Task: estimate the rev-vdW-DF2 result for the band of the bend of SiH bonded to three Si (2 modes per cell) at the reacting site after the step AsH3(g) → AsH2* + H* (at the two atoms of one dimer (bare Si and bare Si)) on clean Si(001)-(2×1) surface (2.4 nm² cell) (remark: the product may have lower forms).
Answer: intensity-weighted centroid of the harmonic frequencies 595 1/cm

Task: estimate the rev-vdW-DF2 result for the band of the skeletal bend at Mo bonded to five C and O (mixed with the skeletal bend at C bonded to Mo and O; one mode per cell) at the reacting site after the step Mo(CO)6 → Mo(CO)5* + CO on hydroxylated α-cristobalite SiO₂(101) (single silanols, 4.9 OH/nm²) (1.6 nm² cell) (remark: such values missed their lab check in r2SCAN+rVV10; the product may have lower forms).
Answer: harm. freq. 623 1/cm